[PBE0-D3(BJ)//ωB97X-D3(BJ)] gas-phase dissociative electron attachment e⁻ + AlH2(NHtBu) → AlH2 + NHtBu⁻ (remark: not checked against measurements): thermochemical onset at 0 K = 3.55 eV